Calculated properties

monoclinic AgCoTe<sub>4</sub> (P2/m, #10), under 0.5 GPa pressure / HSE06 / lowest optical-branch frequency at the BZ center (negative for an imaginary mode): 61.04 1/cm
rhombohedral AgGeP (R3m, #160) / PET-OMat-S+D3(BJ) (machine-learned potential) / C<sub>44</sub>: 3.82 GPa / ν<sub>VRH</sub>: 0.348
trigonal In<sub>2</sub>Mg<sub>2</sub>S<sub>3</sub>Te<sub>2</sub> (P-3m1, #164) / HSE06+D3 / calculated E<sub>gap</sub>: 2.0 eV
Ga2In2BN5 (Imm2) / AM05 / average volume per atom: 12 A^3/atom
L12 Au<sub>3</sub>Pt (Pm-3m, #221) / LDA / density of states within about 0.2 eV of the Fermi energy: 0.480 states/eV per atom / average v<sub>F</sub>: 6.861 10⁵ m/s
tetragonal SnZn<sub>3</sub>Te<sub>4</sub> (I-42m, #121) / PET-OMat-S (machine-learned potential) (remark: without LO-TO splitting) / highest optical phonon frequency at Γ: 168 1/cm
trigonal Hf<sub>2</sub>ZrSSe<sub>5</sub> (P3m1, #156), at the lattice parameters of ZrPt<sub>2</sub>SSe<sub>5</sub> / HSE06+D3(BJ) / density of states within about 0.2 eV of the Fermi energy: 0.076 states/eV per atom
hexagonal V<sub>4</sub>N<sub>2</sub>AsSb (P-6m2, #187) / PBEsol+DMFT / largest persistent d-electron local moment in the paramagnet: 0.365 μB / largest instantaneous d-shell magnetic moment: 1.867 μB / mass enhancement m*/m: 1.410
rhombohedral ordered GeSe<sub>0.5</sub>Te<sub>0.5</sub> (R3m, #160) / rev-vdW-DF2 (remark: without LO-TO splitting) / highest optical phonon frequency at Γ: 208 1/cm
rhombohedral BiLa<sub>2</sub>As (R-3m, #166) / PET-OMAD-S (machine-learned potential) / C<sub>44</sub>: 35.51 GPa / ν<sub>VRH</sub>: 0.362 / isotropic aggregate V<sub>P</sub>: 3.171 km/s / speed of sound (shear waves, polycrystal): 1.475 km/s / elastic Debye temperature θ<sub>D</sub>: 155.3 K
tetragonal SnSe<sub>2</sub> (tin diselenide) (I-42d, #122), [110] axis strained uniaxially by -3% / HSE06 / calculated lowest direct band-gap energy E<sub>dir</sub>: 2.268 eV / energy difference ΔE with respect to the unstrained lattice: 0.969 meV atom⁻¹ / uniaxial stress (+ tensile, − compressive): -0.309 GPa; vs observed: unstrained SnSe2 (CdI2 type (C6), P-3m1): smallest direct gap 1.62 eV (direct transition, optical absorption)
orthorhombic ordered ZrTe<sub>0.5</sub>S<sub>0.5</sub> (Pmc2<sub>1</sub>, #26) / r²SCAN+SOC / density of states within about 0.4 eV of the Fermi energy: 0.406 states/eV per atom